compound  space group  case  functional  result
Ga4P3As  Amm2  -  PET-OMAD-S (machine-learned potential)  volume 20.7 Å^3/atom
TiCoNiGa  P4mm  on the lattice of TiCoNiAl  DFT-PBE  magnetic moment 0.23 Bohr magnetons per atom
ordered In₀.₁₂₅Ga₀.₈₇₅P₀.₁₂₅As₀.₈₇₅  #8  +3% biaxial strain in the (001) plane  DFT-PBE  lattice parameter a 28.57 Å; cell parameter along the b axis 4.192 Å; cell parameter along the c axis 6.967 Å; crystallographic density Dx 4.793 g/cc; average nearest-neighbor distance ⟨dNN⟩ 2.494 Å; distance from phosphorus to the closest atom in its first coordination shell 2.415 Å
TaNbCN  #8  at 1.5 GPa  PET-OMAD-S (machine-learned potential)  volume 10.9 Å^3/atom
Ga₅AlN₆  #146  -0.8% uniaxial strain along [0001]  GFN1-xTB (tight binding)  elastic strain energy 0.458 meV atom⁻¹; axial stress under uniaxial loading (tensile positive) -1.446 GPa
BaTaO3  Pm-3m  -2% biaxial strain in the (001) plane  WC  density of states N(E) averaged over approximately EF ± 0.2 eV 0.221 states/eV per atom
ordered ReSe₁.₅Te₀.₅  #156  at 4 GPa  DFT-PBE  density of states N(E) averaged over approximately EF ± 0.2 eV 0.803 states/eV per atom
calcite-type nickelous carbonate  -  -  PBE+U  calculated band-gap energy 3.89 eV